First-principles data

When an In atom (bonded to 6 O; to 5 O without the defect; 3.20 Å from the defect) at interstitial H (charge -1; as a hydroxyl; nearest metals Ga at 2.3 Å, Ga at 2.4 Å, Ga at 3.0 Å, Ga at 3.0 Å and Ga at 3.1 Å) in a-InGaZnO4 at a low density of 5.53 g/cm³ is calculated with LAK on r2SCAN geometries (remark: such values missed their lab check, which had only other elements; a learned potential made the glass; metals trap two of the electrons, and in HSE06 such forms are almost never as stable as charge +1; includes a lasting rearrangement of the glass), the ¹¹⁵In quadrupolar coupling constant C_Q is 174 MHz.